| formula | system | method | remark | E_ads of the unreacted molecule (negative = bound) [eV] | reaction energy at the most stable site found, from separated reactants to separated products [eV] |
|---|---|---|---|---|---|
| hydroxylated monoclinic ZrO2(-111) with 2.3 singly coordinated (terminal) OH, 2.3 bridging OH and 2.3 H2O per nm² | reaction O-H* + ZnEt2 → O-ZnEt* + C2H6 (first ligand exchange), periodic surface cell, 1.33 nm² | RPBE//r2SCAN+rVV10 | not checked against measurements | 1.02 | -0.80 |